{"formula": "NbTaMg4N6", "sg": "Cm", "xc": "r2SCAN", "calculated density [g/cm³]": 4.785, "mean nearest-neighbour distance [angstrom]": 1.975, "lattice parameter a [angstrom]": 5.953, "b-axis length [angstrom]": 10.13, "unit-cell parameter c [angstrom]": 5.240, "conventional-cell β [degrees]": 90.02}
{"formula": "Rb2Ca2SbBi", "sg": "P4mm", "xc": "r2SCAN", "calculated density [g/cm³]": 3.829, "mean nearest-neighbour distance [angstrom]": 3.377, "lattice parameter a [angstrom]": 5.424, "unit-cell parameter c [angstrom]": 8.577, "average first-shell bond length around the Rb site [angstrom]": 3.764}
{"formula": "Sn2Nb3Hf", "sg": "Amm2", "xc": "r2SCAN", "calculated density [g/cm³]": 9.754, "mean nearest-neighbour distance [angstrom]": 2.925, "lattice parameter a [angstrom]": 5.069, "b-axis length [angstrom]": 5.070, "unit-cell parameter c [angstrom]": 9.203, "average bond length from Nb to its 14 closest atoms [angstrom]": 3.151}
{"formula": "WMoZrO8", "sg": "P3m1", "xc": "HSE06+D3", "calculated density [g/cm³]": 4.522, "mean nearest-neighbour distance [angstrom]": 1.782, "lattice parameter a [angstrom]": 5.874, "average bond length from Mo to its 4 closest atoms [angstrom]": 1.755, "average bond length from W to its 4 closest atoms [angstrom]": 1.775}